Simulation summary

α-Al2O3 (space group R-3c), La on Al's site next to a vacancy of O, charge -1, spin 1/2, about C1 symmetry, nucleus: Al with 5 O at 1.85 to 2.08 Å, 2.85 Å from the atom with the most spin / HSE06 / ²⁷Al quadrupolar coupling constant -12.1 MHz / quadrupolar asymmetry parameter η_Q 0.23 / spin-up minus spin-down electron count in the atom's Voronoi cell 0.088 electrons / PAW-sphere s spin population of the atom 0.024 electrons / N_p↑ − N_p↓ in the atom's PAW sphere 0.018 electrons / d-projected spin magnetization within the atom's PAW sphere 0.004 electrons
wurtzite aluminum nitride (space group P63mc), Hf atom occupying an Al lattice site, charge 0, spin 1/2, about Cs symmetry, nucleus: Al with 4 N at 1.87 to 1.90 Å, 5.33 Å from the atom with the most spin, mean of 2 alike / HSE06 / ²⁷Al quadrupolar coupling constant 2.24 MHz / quadrupolar asymmetry parameter η_Q 0.61 / spin-up minus spin-down electron count in the atom's Voronoi cell 0.008 electrons / PAW-sphere s spin population of the atom 0.003 electrons / N_p↑ − N_p↓ in the atom's PAW sphere 0.002 electrons / d-projected spin magnetization within the atom's PAW sphere 0.001 electrons